Sr2Tl3Pb3 (space group P-6m2, #187) | GGA-PBEsol | ρ_calc 9.83 g/cm3 | DOS at the Fermi level 0.40 per eV per atom